Simulation summary

[r2SCAN] zinc-blende InAs (F-43m), Cd on In's site, charge -1 (remark: the host's gap nearly or wholly closes in this functional): k_stretch(Cd–As) for the 4 nearest As atoms = 4.2 eV/Å²